First-principles data

With HISS+SOC, we obtain for rhombohedral BaAgZn2 in R-3m a near-Fermi-level density of states (DOS, window half-width ≈ 0.2 eV) of 0.496 states/eV per atom and an average vF of 6.415 10⁵ m/s. With r²SCAN, we obtain for tetragonal CaSc2In3(110) in P4/mmm (10.1 Å thick layer) (remark: doubtful) a near-Fermi-level density of states (DOS, window half-width ≈ 0.2 eV) of 0.617 states/eV per atom.